compound  space group  method  result
Y3Ni4P4  Immm  r2SCAN  second-order elastic constant C$_{11}$ 289 GPa; second-order elastic constant C$_{12}$ 71.7 GPa; second-order elastic constant C$_{13}$ 93.7 GPa; second-order elastic constant C$_{22}$ 232 GPa; second-order elastic constant C$_{23}$ 84.9 GPa; second-order elastic constant C$_{33}$ 267 GPa
beta-K$_{2}$Te$_{2}$  -  r2SCAN+rVV10  second-order elastic constant C$_{11}$ 26.8 GPa; second-order elastic constant C$_{12}$ 16.8 GPa; second-order elastic constant C$_{13}$ 7.7 GPa; second-order elastic constant C$_{33}$ 20.8 GPa; second-order elastic constant C$_{44}$ 9.8 GPa
BaNiB$_{2}$O$_{5}$  P1  r2SCAN+U  second-order elastic constant C$_{45}$ -8.1 GPa; second-order elastic constant C$_{46}$ -5.0 GPa; second-order elastic constant C$_{56}$ 8.3 GPa
La$_{3}$O$_{2}$F$_{5}$  Pnma  r2SCAN  second-order elastic constant C$_{44}$ 23.4 GPa; second-order elastic constant C$_{55}$ 43.7 GPa; second-order elastic constant C$_{66}$ 36.0 GPa
Ba-Sr-Cu-Zn compound BaSrCuZn  R3m  r2SCAN+rVV10  second-order elastic constant C$_{11}$ 39.0 GPa; second-order elastic constant C$_{12}$ 20.4 GPa; second-order elastic constant C$_{13}$ 9.9 GPa; second-order elastic constant C$_{33}$ 25.5 GPa; second-order elastic constant C$_{44}$ 4.7 GPa; second-order elastic constant C$_{14}$ 1.9 GPa
Sr$_{2}$CaMgSe$_{4}$ (strontium calcium magnesium selenide)  P2/m  r2SCAN+rVV10  second-order elastic constant C$_{44}$ 36.1 GPa; second-order elastic constant C$_{55}$ 38.1 GPa; second-order elastic constant C$_{66}$ 33.4 GPa; second-order elastic constant C$_{15}$ -6.2 GPa; second-order elastic constant C$_{25}$ 5.7 GPa; second-order elastic constant C$_{35}$ 2.1 GPa
Y-Zr compound YZr$_{5}$  P-62m  r2SCAN  second-order elastic constant C$_{11}$ 141 GPa; second-order elastic constant C$_{12}$ 49.1 GPa; second-order elastic constant C$_{13}$ 53.8 GPa; second-order elastic constant C$_{33}$ 150 GPa; second-order elastic constant C$_{44}$ 37.0 GPa
Ba$_{2}$TaAs$_{3}$ (barium tantalum arsenide)  Cmcm  r2SCAN+rVV10  second-order elastic constant C$_{44}$ 36.6 GPa; second-order elastic constant C$_{55}$ 39.9 GPa; second-order elastic constant C$_{66}$ 22.1 GPa
V-Cr-Co compound V$_{4}$Cr$_{3}$Co  Pmmm  r2SCAN  second-order elastic constant C$_{11}$ 296 GPa; second-order elastic constant C$_{12}$ 60.8 GPa; second-order elastic constant C$_{13}$ 46.1 GPa; second-order elastic constant C$_{22}$ 247 GPa; second-order elastic constant C$_{23}$ 108 GPa; second-order elastic constant C$_{33}$ 246 GPa
Sr2Ag5Zn5  Pmmm  r2SCAN  second-order elastic constant C$_{11}$ 122 GPa; second-order elastic constant C$_{12}$ 54.2 GPa; second-order elastic constant C$_{13}$ 54.0 GPa; second-order elastic constant C$_{22}$ 96.9 GPa; second-order elastic constant C$_{23}$ 46.2 GPa; second-order elastic constant C$_{33}$ 91.8 GPa
Na$_{4}$MoO$_{5}$ (sodium molybdenum oxide)  P-1  r2SCAN  second-order elastic constant C$_{11}$ 121 GPa; second-order elastic constant C$_{12}$ 25.5 GPa; second-order elastic constant C$_{13}$ 21.7 GPa; second-order elastic constant C$_{22}$ 106 GPa; second-order elastic constant C$_{23}$ 31.0 GPa; second-order elastic constant C$_{33}$ 106 GPa
BaRh$_{4}$Si$_{4}$ (barium rhodium silicide)  I4/m  r2SCAN  second-order elastic constant C$_{11}$ 190 GPa; second-order elastic constant C$_{12}$ 106 GPa; second-order elastic constant C$_{13}$ 124 GPa; second-order elastic constant C$_{33}$ 201 GPa; second-order elastic constant C$_{44}$ 61.3 GPa; second-order elastic constant C$_{66}$ 67.0 GPa
Sc$_{6}$GaAs$_{2}$ (scandium gallium arsenide)  P-62m  r2SCAN  second-order elastic constant C$_{11}$ 153 GPa; second-order elastic constant C$_{12}$ 56.2 GPa; second-order elastic constant C$_{13}$ 48.7 GPa; second-order elastic constant C$_{33}$ 133 GPa; second-order elastic constant C$_{44}$ 55.1 GPa
CaYP$_{7}$O$_{20}$  C2/c  r2SCAN  second-order elastic constant C$_{46}$ 2.8 GPa
Pd9Ge2Bi  P4/mmm  r2SCAN  second-order elastic constant C$_{11}$ 208 GPa; second-order elastic constant C$_{12}$ 140 GPa; second-order elastic constant C$_{13}$ 138 GPa; second-order elastic constant C$_{33}$ 215 GPa; second-order elastic constant C$_{44}$ 58.1 GPa; second-order elastic constant C$_{66}$ 55.8 GPa
Ti2Ga3Al3  Pmmm  r2SCAN  second-order elastic constant C$_{11}$ 192 GPa; second-order elastic constant C$_{12}$ 86.6 GPa; second-order elastic constant C$_{13}$ 77.4 GPa; second-order elastic constant C$_{22}$ 189 GPa; second-order elastic constant C$_{23}$ 65.2 GPa; second-order elastic constant C$_{33}$ 183 GPa
V$_{10}$Ge$_{6}$N  P-31m  r2SCAN  second-order elastic constant C$_{11}$ 267 GPa; second-order elastic constant C$_{12}$ 63.2 GPa; second-order elastic constant C$_{13}$ 38.2 GPa; second-order elastic constant C$_{33}$ 274 GPa; second-order elastic constant C$_{44}$ 111 GPa; second-order elastic constant C$_{15}$ 10.6 GPa
Ti-Zn-Al compound Ti$_{3}$Zn$_{2}$Al$_{2}$  Cmmm  r2SCAN  second-order elastic constant C$_{11}$ 219 GPa; second-order elastic constant C$_{12}$ 70.8 GPa; second-order elastic constant C$_{13}$ 77.5 GPa; second-order elastic constant C$_{22}$ 228 GPa; second-order elastic constant C$_{23}$ 58.7 GPa; second-order elastic constant C$_{33}$ 206 GPa
Lu-Zn-Sn compound LuZnSn$_{2}$  P4/nmm  r2SCAN  second-order elastic constant C$_{11}$ 115 GPa; second-order elastic constant C$_{12}$ 60.5 GPa; second-order elastic constant C$_{13}$ 46.9 GPa; second-order elastic constant C$_{33}$ 96.6 GPa; second-order elastic constant C$_{44}$ 25.5 GPa; second-order elastic constant C$_{66}$ 52.4 GPa
YNiBC  P4/nmm  r2SCAN  second-order elastic constant C$_{11}$ 298 GPa; second-order elastic constant C$_{12}$ 103 GPa; second-order elastic constant C$_{13}$ 109 GPa; second-order elastic constant C$_{33}$ 287 GPa; second-order elastic constant C$_{44}$ 78.6 GPa; second-order elastic constant C$_{66}$ 136 GPa
Sc-Ni-Ga compound Sc$_{3}$Ni$_{2}$Ga$_{9}$  Immm  r2SCAN  second-order elastic constant C$_{11}$ 197 GPa; second-order elastic constant C$_{12}$ 68.1 GPa; second-order elastic constant C$_{13}$ 53.2 GPa; second-order elastic constant C$_{22}$ 142 GPa; second-order elastic constant C$_{23}$ 54.2 GPa; second-order elastic constant C$_{33}$ 199 GPa
Cu$_{3}$NiO(PO$_{4}$)$_{2}$  P2$_{1}$/c  r2SCAN+U  second-order elastic constant C$_{11}$ 261 GPa; second-order elastic constant C$_{12}$ 75.5 GPa; second-order elastic constant C$_{13}$ 89.3 GPa; second-order elastic constant C$_{22}$ 182 GPa; second-order elastic constant C$_{23}$ 84.2 GPa; second-order elastic constant C$_{33}$ 194 GPa
ZrCr2CP  Cmcm  r2SCAN  second-order elastic constant C$_{44}$ 107 GPa; second-order elastic constant C$_{55}$ 132 GPa; second-order elastic constant C$_{66}$ 84.1 GPa
Ca$_{2}$GeO$_{4}$  P2$_{1}$/c  r2SCAN  second-order elastic constant C$_{11}$ 176 GPa; second-order elastic constant C$_{12}$ 47.8 GPa; second-order elastic constant C$_{13}$ 65.8 GPa; second-order elastic constant C$_{22}$ 213 GPa; second-order elastic constant C$_{23}$ 69.6 GPa; second-order elastic constant C$_{33}$ 169 GPa
SmPt₂Si₂ (samarium platinum silicide)  P4/nmm  r2SCAN  second-order elastic constant C$_{11}$ 250 GPa; second-order elastic constant C$_{12}$ 89.8 GPa; second-order elastic constant C$_{13}$ 141 GPa; second-order elastic constant C$_{33}$ 247 GPa; second-order elastic constant C$_{44}$ 75.1 GPa; second-order elastic constant C$_{66}$ 19.1 GPa
Nb$_{2}$CrB$_{2}$ (niobium chromium boride)  P4/mbm  r2SCAN  second-order elastic constant C$_{11}$ 523 GPa; second-order elastic constant C$_{12}$ 132 GPa; second-order elastic constant C$_{13}$ 152 GPa; second-order elastic constant C$_{33}$ 493 GPa; second-order elastic constant C$_{44}$ 229 GPa; second-order elastic constant C$_{66}$ 186 GPa
Sr$_{2}$LuBiO$_{6}$ (strontium lutetium bismuth oxide)  P2$_{1}$/c  r2SCAN  second-order elastic constant C$_{11}$ 221 GPa; second-order elastic constant C$_{12}$ 102 GPa; second-order elastic constant C$_{13}$ 83.7 GPa; second-order elastic constant C$_{22}$ 226 GPa; second-order elastic constant C$_{23}$ 76.1 GPa; second-order elastic constant C$_{33}$ 243 GPa
Y$_{3}$Sc$_{2}$Ge$_{3}$ (yttrium scandium germanide)  P6$_{3}$/mcm  r2SCAN  second-order elastic constant C$_{11}$ 182 GPa; second-order elastic constant C$_{12}$ 53.1 GPa; second-order elastic constant C$_{13}$ 27.2 GPa; second-order elastic constant C$_{33}$ 152 GPa; second-order elastic constant C$_{44}$ 53.2 GPa
Sr$_{3}$PtGa$_{10}$O$_{20}$ (strontium platinum gallium oxide)  C2/m  r2SCAN  second-order elastic constant C$_{46}$ 1.2 GPa
LaP5  P21/m  r2SCAN  second-order elastic constant C$_{44}$ 27.9 GPa; second-order elastic constant C$_{55}$ 34.4 GPa; second-order elastic constant C$_{66}$ 32.0 GPa; second-order elastic constant C$_{15}$ -9.7 GPa; second-order elastic constant C$_{25}$ -9.0 GPa; second-order elastic constant C$_{35}$ -21.0 GPa
Ta-Nb-Pt compound Ta$_{5}$Nb$_{6}$Pt  Immm  r2SCAN  second-order elastic constant C$_{44}$ 48.9 GPa; second-order elastic constant C$_{55}$ 57.1 GPa; second-order elastic constant C$_{66}$ 49.3 GPa
Ca$_{2}$ScHfP$_{4}$ (calcium scandium hafnium phosphide)  P2/m  r2SCAN  second-order elastic constant C$_{11}$ 139 GPa; second-order elastic constant C$_{12}$ 43.3 GPa; second-order elastic constant C$_{13}$ 58.5 GPa; second-order elastic constant C$_{22}$ 140 GPa; second-order elastic constant C$_{23}$ 58.7 GPa; second-order elastic constant C$_{33}$ 130 GPa